DFT results

Compound	Space group	System	Theory	Formation energy [eV per atom]
As3Ge2PZn2	#1	P1 order	r²SCAN	-0.2
MgPbSe2	#123	P-1 order with 67% unlike pairs	PET-OMat-S (machine-learned potential)	-0.8
HgMgPb2Te4	#65	-	PET-MAD-S 1.6 (machine-learned potential)	-0.5
Cl2CoO2Sr2	#139	-	r²SCAN+rVV10	-2.5